Computed values

## In5SnSb3Te [No. 1]
PET-OMat-S (machine-learned potential) results
remark: without LO-TO splitting
top optical phonon: 173 cm-1

## GaSbSSe3 [P1]
PBEsol results
remark: doubtful
mean electronic relative permittivity: 9.344
long-wavelength refractive index (mean over directions): 3.057

## AgAuC2N2S2 [No. 31]
PBEsol results
mean distance from Au to its nearest neighbour: 2.040 Å

## YTaN2O [No. 42]
MACE-MPA-0 (machine-learned potential) results
lowest optical phonon at the zone centre (negative if imaginary): -126.3 cm⁻¹

## HfTiN2S [I4mm], +1% biaxial strain in the (001) plane, other dimensions held
LC-ωPBE+SOC results
lowest optical phonon at the zone centre (negative if imaginary): 63.07 cm⁻¹

## Ga2Se2Te [No. 109]
PBEsol results
remark: without LO-TO splitting
top optical phonon: 283 cm-1

## MnCuZn6 [P4/mmm], -1% biaxial strain in the (001) plane
HSE06 results
net moment: 0.48 μB/atom

## Ti4CAs2N [P-3m1], on the lattice of Ti4CSb2N
r2SCAN results
phonon-limited resistivity at 300 K: 62.8 μΩ cm